According to r2SCAN, PdAsP in Pbcn has a B_0 of 106 GPa. According to r2SCAN, rhombohedral Re₅WSc₃ in R3̄m has a B_0 of 231 GPa. According to r2SCAN, chalcopyrite AlAgSe₂ has a B_0 of 59 GPa. According to r2SCAN, monoclinic AlCsSi₃As₄ in P2 has a B_0 of 34 GPa. According to r2SCAN+rVV10, cubic Mg₇GeSe₂S₆ in Fm3̄m has a B_0 of 76 GPa. According to r2SCAN, Ho4HgS2 in Cmcm has a B_0 of 84 GPa. According to r2SCAN, hexagonal AuCoO₂ in P6₃/mmc has a B_0 of 214 GPa. According to r2SCAN, Ca7Y5Os4O24 in P1 has a B_0 of 160 GPa. At the r2SCAN level, Sm5NiBi2 in Pbam shows a B_0 of 56 GPa. At the r2SCAN level, hexagonal Fe₂Te₃O₉ in P6₃/m shows a B_0 of 30 GPa. At the PBEsol level, Li3In3Rh4F24 in R-3 shows a B_0 of 38 GPa. According to r2SCAN, tetragonal Zr₃Ca₂Ge₄ in P4₁2₁2 has a B_0 of 90 GPa.